* pristine molybdenum (110) substrate, Si atom (in SiH2; bonded to 2 H, and to 4 Mo of the surface) of reacted SiH3Cl (split into SiH2 (on Mo), H (on Mo) and Cl (on Mo)), adsorption density 0.89 nm⁻²: r2SCAN+rVV10 (remark: other products may be lower) shortest bond length Si-H 1.49 Å, longest bond length Si-H 1.70 Å, shortest bond length Si-Mo (to the surface) 2.46 Å, longest bond length Si-Mo (to the surface) 2.86 Å, height above the adsorbate-free surface's top heavy atom 1.9 Å